First-principles data

1. the reaction SiH(CH3)3* → SiH(CH3)2* + CH3* on Ru(0001) precovered with 5.9 CH3 per nm², 1.02 nm² cell: RPBE//rev-vdW-DF2 (remark: an adsorbed state may be short-lived; only an estimate, as no saddle converged; the reactant is unbound in this method, so this means little) activation energy from the adsorbed reactant 1.36 eV
2. SiO2 on the polar faces of GaN, Si atom (bonded to 4 O at 1.58 to 1.69 Å; 2.3 Å from the defect's centre; 2.4 Å into the amorphous SiO2 from the interface at the N face (000-1) of GaN) at interstitial H (charge +1; 3.4 Å into the amorphous SiO2 from the interface at the N face (000-1) of GaN) in a stack: PBEsol ΔSCF on HSE06 geometries (remark: atoms' shifts narrowly missed their lab check; one small model of the interface; the frozen core made Si's shifts 12% too large in test molecules) Si 2p core-level shift relative to the same atom in the defect-free structure 1.57 eV, Si 2p chemical shift due to initial-state effects, relative to the same atom in the defect-free system 1.57 eV, core-hole screening contribution to the Si 2p shift with respect to the same atom in the absence of the defect 0.00 eV
3. Nb(CH₃O)₅ + HCl → Nb(CH₃O)₄Cl + CH₃OH (gas-phase protonolysis): ωB97X-D3(BJ) r(Nb–Cl) for the bond formed in the first product 2.39 angstrom, MBO(Nb–Cl) for the new bond in the first product 0.84, Hirshfeld charge of Nb in the first product 0.94 e, interatomic distance R(H-O) of the newly created bond in the second product 0.96 angstrom, Mayer bond order (MBO) of the newly formed H–O bond in the second product 0.98
4. clean Si(111)-2x2, adatom model, reaction H2S(g) → SH* + H* (dissociative adsorption; SH goes to the Si adatom and H to the Si rest atom) at an adatom and the nearest rest atom (bare Si and bare Si), lateral cell area of 1.54 nm²: r²SCAN+rVV10 d_S-Si (new bond, final state) 2.15 angstrom, d_H-Si (new bond, final state) 1.49 angstrom
5. a-SiO₂ with F at an areal density of 4.1 × 10¹⁴ cm⁻², etch step (*O)3SiF + CF2(g) → (*O)2SiF-CF2-*O (CF2 inserting into the Si-O back bond), pre-reaction Si–F 1.56 Å, Si–O 1.61/1.62/1.64 Å at the reacting Si, 1.62 Å bond cleaved, 1.45 nm² in-plane cell: rev-vdW-DF2//r²SCAN+rVV10 (remark: not checked against measurements; one patch of a glass that a learned potential made; one site of one small amorphous model; the surface is metastable, as it has a lower form) E_ads of the reactant (negative if bound) -0.28 eV, E_rxn (product minus isolated reactants) -1.34 eV
6. amorphous 1:1:2 indium-gallium-zinc oxide, O atom (bonded to 2 Ga and 1 Zn; 3.06 Å from the defect) at an O vacancy (charge 0; the missing O was bonded to 2 In and 1 Ga; nearest metals Ga at 1.5 Å, In at 1.7 Å, In at 2.2 Å, Ga at 3.3 Å and Ga at 3.5 Å): LAK on r²SCAN geometries (remark: such values missed their lab check; a learned potential made the glass) ¹⁷O NMR quadrupolar coupling parameter C_Q 4.88 MHz
7. the reaction Co(iPr-amd)2(g) + 2 SiH4(g) → CoSi2(s) + 6 C2H4(g) + 4 HCN(g) + 7 H2(g), iPr-amd: N,N'-diisopropylacetamidinate: r²SCAN+rVV10//rev-vdW-DF2 (remark: this method missed its lab check, putting depositions too far uphill) reaction energy from total electronic energies 11.84 eV, Gibbs free energy of reaction at 200 °C and 1 bar partial pressure of each gas 0.43 eV, Gibbs free energy of reaction at 300 °C and 1 bar partial pressure of each gas -1.61 eV, Gibbs free energy of reaction at 400 °C and 1 bar partial pressure of each gas -3.65 eV
8. the reaction HCO* → CH* + O* on Ni-terminated δ-Ni2Si(100) (axes b < a < c) precovered with 15.3 Si per nm², 1.05 nm² cell: r²SCAN+rVV10//rev-vdW-DF2 (remark: not checked against measurements) ΔrE for separately adsorbed species -1.93 eV
9. gaseous AlMe2(OEt), name: ethoxodimethylaluminium: binary-encounter-Bethe (BEB) theory on G0W0 levels//ωB97X-D3(BJ) (remark: not checked against measurements) E(σ_max) for electron-impact ionization 72 eV
10. cubic yttria, nitrogen-nitrogen pair (N_O–N_O), charge +3, spin 1/2, about C1 symmetry, nucleus: Y with 5 O at 2.15 to 2.31 Å and 1 N at 2.62 Å, 3.35 Å from the atom with the most spin: HSE (remark: the isotropic part lacks core polarization) A_iso(⁸⁹Y) -8.99 MHz, axial component b of the ⁸⁹Y hyperfine tensor (where A∥ = a + 2b) -1.75 MHz
11. Ga-Zn-O in the amorphous phase (Ga:Zn at. ratio 2:1), Ga atom (bonded to 4 O; 3.91 Å from the defect) at an O vacancy (charge 0; the missing O was bonded to 3 Ga; nearest metals Ga at 1.3 Å, Ga at 1.8 Å, Ga at 2.9 Å, Zn at 3.4 Å and Ga at 3.5 Å): r²SCAN (remark: not checked against measurements; a learned potential made the glass; includes a lasting rearrangement of the glass; with the core hole its sign may differ) initial-state Ga 1s core-level binding energy shift relative to the Ga average in the defect-free film -0.01 eV, initial-state ΔBE(Ga 1s) vs. the same atom without the defect 0.08 eV
12. amorphous ZrF4, reaction Zr* + F* + HBr(g) → ZrBr* + HF(g) at a top Zr atom (originally bonded to 6 F), 1.39 nm² cell: rev-vdW-DF2//r²SCAN+rVV10 (remark: not checked against measurements; one site of one small amorphous model) ΔE of ligand uptake 0.28 eV
13. gallium nitride (GaN), cadmium-gallium pair (Cd_Ga–Gaᵢ), most stable configuration of each charge state: HSE (remark: not checked against measurements) ΔEf (q = 0) at a hydrostatic volume change ΔV/V0 = -1.5% 485 meV, ΔEf (q = 0) at a hydrostatic volume change ΔV/V0 = +1.5% -471 meV, E_form(ε_biax = -2%) − E_form(ε_biax = 0), (001) plane, q = 0 498 meV, E_form(ε_biax = +2%) − E_form(ε_biax = 0), (001) plane, q = 0 -577 meV, ΔE_form (-1% strain, uniaxial stress ∥ [100], q = 0, most stable orientation) 72 meV, ΔE_form (+1% strain, uniaxial stress ∥ [100], q = 0, most stable orientation) -130 meV
14. the aqueous conversion of [Bi(C2H8N2)(OH)(H2O)4]²⁺ (distorted pentagonal bipyramidal, singlet, ligand bound by 2 amine N) to [Bi(C2H8N2)(OH)(H2O)3]²⁺ (octahedral, singlet, ligand bound by 2 amine N), balanced by liquid water; ligand, in any protonation state: ethylenediamine: ωB97M-V/SMD//B3LYP-D4 with no outer waters (remark: not checked against measurements) standard Gibbs free energy change at 25 °C -7.6 kJ mol⁻¹
15. interstitial H in amorphous In-Hf-Zn oxide (In:Hf:Zn = 3:1:2), 145-atom sample no. 3: HSE (remark: a learned potential made the glass; not checked against measurements; the RPA puts such levels lower in energy) energy below the CB edge at which the formation energies of the most stable +1 site and the most stable -1 site cross (hydride only for charge -1) -0.68 eV, thermodynamic (+1/-1) level measured downwards from the conduction band minimum, with the site optimized separately for each charge state -0.35 eV
16. shorted metal-ferroelectric-metal structure of Pca2_1 Hf₀.₅Zr₀.₅O₂(001) with Nb(110) as top and bottom electrodes, 8 cation planes thick, ordered alloy, bcc Nb strained to fit the film, abrupt single-domain model, polarization counted from cubic fluorite, polarized from bottom to top, with one O moved from the film's outermost layer into the electrode at the top interface, one per 79 Å², neutral cell, planes counted from the interface that the polarization points away from: r²SCAN+rVV10 (remark: not checked against measurements) out-of-plane polar cation–anion displacement in cation layer 2 0.27 angstrom, out-of-plane polar cation–anion displacement in cation layer 3 0.28 angstrom, out-of-plane polar cation–anion displacement in cation layer 4 0.28 angstrom, out-of-plane polar cation–anion displacement in cation layer 5 0.29 angstrom, out-of-plane polar cation–anion displacement in cation layer 6 0.29 angstrom, out-of-plane polar cation–anion displacement in cation layer 7 0.29 angstrom